{"compound": "MgSeO3·2H2O", "space_group": "P21/c", "method": "r2SCAN + spin-orbit coupling", "valence spin splitting [meV]": 0.00, "valence spin splitting coefficient α [eV Å]": 0.00, "conduction spin splitting [meV]": 0.00, "conduction spin splitting coefficient α [eV Å]": 0.00}
{"compound": "monoclinic Ac₃Tc₂O₁₀", "space_group": "C2/m, No. 12", "method": "DFT (r2SCAN)", "theoretical band gap [eV]": 0.42}
{"compound": "orthorhombic ScTe₃", "space_group": "Cmcm, No. 63", "method": "r2SCAN+rVV10", "reflectance (450 nm) [%]": 50, "reflectance (550 nm) [%]": 51, "reflectance (633 nm) [%]": 52, "reflectance (650 nm) [%]": 52}
{"compound": "tetragonal La₂Co₃NiSi₄", "space_group": "P4̄m2, No. 115", "method": "DFT (r2SCAN)", "nearest neighbours (Co–Si) [Å]": 2.30, "nearest neighbours (Ni–Si) [Å]": 2.31, "nearest neighbours (La–Si) [Å]": 3.17}